Calculated properties

formula; system; theory; remark; ²H NMR quadrupolar coupling parameter C_Q [MHz]; η (EFG)
amorphous mixed oxide of indium, gallium and zinc in the atomic proportions 1:4:1; "H atom (of a hydroxyl; nearest O at 0.974 and 2.26 Å; its O has Ga at 1.93 Å (which has 4 O), In at 2.21 Å (5 O)) at interstitial H (charge +1; as a hydroxyl; nearest metals Ga at 2.4 Å, Ga at 2.6 Å, In at 2.6 Å, Zn at 2.8 Å and In at 3.3 Å)"; r2SCAN; "such values missed their lab check, which had only other elements; a learned potential made the glass; includes a lasting rearrangement of the glass"; 0.273; 0.07
a-InZnO (In:Zn = 1:2); "H atom (neighbours Zn at 1.78 Å (which has 4 O), In at 1.86 Å (4 O), In at 2.33 Å (5 O); nearest O at 2.43 and 2.45 Å) at an O vacancy with one H 2.9 Å away (charge -1; as H on metal; the missing O was bonded to 1 In and 3 Zn; the metals nearest to the vacant site are Zn at 1.5 Å, Zn at 1.6 Å, Zn at 1.9 Å, In at 2.7 Å and In at 2.9 Å)"; LAK on r2SCAN geometries; "such values missed their lab check, which had only other elements; a learned potential made the glass; metals trap two of the electrons, and in HSE06 such forms are almost never as stable as charge +1"; -0.041; 0.54
a-GaZnO (Ga:Zn = 5:1); "H atom (of a hydroxyl; nearest O at 0.972 and 1.89 Å; its O has Ga at 1.97 Å (which has 4 O), Ga at 2.22 Å (5 O), Zn at 2.22 Å (5 O)) at interstitial H (charge -1; as a hydroxyl; nearest metals Ga at 2.2 Å, Zn at 2.5 Å, Ga at 2.5 Å, Ga at 2.7 Å and Ga at 3.1 Å)"; LAK on r2SCAN geometries; "such values missed their lab check, which had only other elements; a learned potential made the glass; metals trap two of the electrons; includes a lasting rearrangement of the glass"; 0.267; 0.06
a-InZnO (In:Zn = 5:1); "H atom (neighbours Zn at 1.77 Å (which has 3 O), Zn at 1.95 Å (3 O), In at 1.97 Å (5 O); nearest O at 2.88 and 2.92 Å) at an O vacancy holding one H (charge +1; as H on metal; the missing O was bonded to 1 In and 2 Zn; nearest metals Zn at 1.8 Å, Zn at 1.9 Å, In at 2.0 Å, In at 3.2 Å and In at 3.7 Å)"; LAK on r2SCAN geometries; "such values missed their lab check, which had only other elements; a learned potential made the glass"; -0.040; 0.54